Calculated properties

Ti₂Ni₂GeSi (Pmn2₁, No. 31), (100) face, 5.5 Å film by DFT-PBE → calculated VBM–CBM gap 0.00 eV
β-GaSe (P63/mmc) by GLLB-SC → hole eff. mass (directional harmonic avg.) 0.324 m_e; vs lab value: hole mass 0.8 m_e (hexagonal, in the basal plane)